ScAsO₄ (P2/c); DFT-r2SCAN; density: 4.939 g/cm³; mean distance to the nearest neighbour: 1.843 Å; lattice constant a: 4.674 Å; lattice constant b: 5.387 Å; lattice constant c: 4.928 Å; β of the conventional cell: 94.83 °
GaSbTe3 (P21/m); DFT-r2SCAN; density: 5.834 g/cm³; mean distance to the nearest neighbour: 2.808 Å; lattice constant a: 7.627 Å; lattice constant b: 4.086 Å; lattice constant c: 10.62 Å; β of the conventional cell: 98.99 °